gaseous Ta(OEt)3, name: triethoxotantalum; ωB97M-V//ωB97X-D3(BJ) (remark: the ion is at best metastable); Ta 6s share of the extra electron's orbital in the relaxed anion: 4 %; O 2p share of the extra electron's orbital in the relaxed anion: 4 %